Computed values

Calculations on Ba5AsP7 (space group Cm) with r2SCAN (remark: without LO-TO splitting) yield a highest phonon wavenumber at q = 0 (without LO–TO splitting) of 423 cm⁻¹.
With mBEEF, we obtain for GaAl2Sb3 (space group I-4m2) a cell volume per atom of 29.4 Å³ per atom.
Calculations on In7AlN4P4 (space group P3m1) with HSE06 (remark: doubtful: it includes the strain energy of another functional's geometry) yield a heat of formation of 0.00 eV per atom.
Calculations on LaMgAg2In2 (space group P-3m1) (lattice parameters set to SrMgAg2In2 values) with r2SCAN yield a basal-plane ρ_e-ph at 300 K of 29.05 μΩ·cm, a ρ_ph(300 K) along c of 50.18 μΩ·cm, a λ_ep of 0.629 and a mean free path of electrons at 300 K of 4.744 nm.